NaMoTl2F6 (Fm-3m), +2% biaxial strain in the (111) plane, other dimensions held by HSE06 (remark: without LO-TO splitting) -> highest zone-center phonon 510 cm-1
monoclinic SnSe2O6 (#14), (100) plane strained biaxially by -1.2% by HSE06 -> lowest optical phonon at the zone centre (negative if imaginary) 32.63 cm⁻¹
NbNiCo4 (F-43m) by r2SCAN+SOC -> density of states within about 0.2 eV of the Fermi level 1.212 states/eV per atom, largest spin moment on one atom 1.617 μB, largest orbital moment on one atom, in size 0.068 μB
cubic La2GaGe (#225) by AM05 -> formation energy -0.6 eV/atom
monoclinic ordered Bi2Se1.5S0.5Te (#6) by LDA (remark: doubtful: it includes the strain energy of another functional's geometry) -> formation energy -0.3 eV/atom
tetragonal GaAsS4 (#82) by HSE06 (remark: doubtful: it includes the strain energy of another functional's geometry) -> formation energy -0.3 eV/atom
trigonal Na3In2GaO6 (#162) by r2SCAN -> lowest optical phonon at the zone centre (negative if imaginary) 87.00 cm⁻¹, mean electronic relative permittivity 3.470, long-wavelength refractive index (mean over directions) 1.863, birefringence (extraordinary less ordinary index) -0.197
tetragonal LaV2Si2C (#123) by r2SCAN -> density 5.535 g/cm³, mean distance to the nearest neighbour 2.329 Å, lattice constant a 4.074 Å, lattice constant c 5.584 Å, mean distance from the V site to its 2 nearest neighbours 2.037 Å
trigonal SnPbS2 (#164) by LDA (VWN) -> density of states within about 0.4 eV of the Fermi level 0.117 states/eV per atom
monoclinic Ag2MgGeSeTe3 (#8) by HSE06 -> electron effective mass 0.12 m_e
rhombohedral NaAgYInI6 (#146) by PBEsol -> bulk modulus 18 GPa
trigonal KScS2 (#164) by PBEsol -> elastic Debye temperature 393.7 K